Compound; Space group; Theory; Remark; Formation energy [eV/atom]
Y3Ga7; Cmmm; BEEF-vdW; doubtful: it includes the strain energy of another functional's geometry; -0.5